MgMoB4 [P6/mmm] was studied in r2SCAN, where its calculated band gap Eg equals 0.00 eV.
Ga-doped Ge with a doping level of 10^20.1 cm⁻³ and a growth temperature of 650 °C was studied in VASP (PBEsol), where its log₁₀ of the free-hole density nh in cm⁻³ equals 20.10, its acceptor ionization energy equals 0.00790 eV and its supersaturation in energy terms equals -0.497 eV.